Calculated properties

LAK on r2SCAN geometries predicts that an O atom (bonded to 4 In; 3.64 Å from the defect) at an O vacancy (charge +2; the missing O was bonded to 1 In, 1 Ga and 1 Zn; nearest metals In at 2.1 Å, Ga at 2.3 Å, Zn at 2.4 Å, In at 3.0 Å and In at 3.4 Å) in amorphous InGaZnO4 (remark: such values missed their lab check; a learned potential made the glass) has a quadrupole coupling C_Q of ¹⁷O of -2.90 MHz.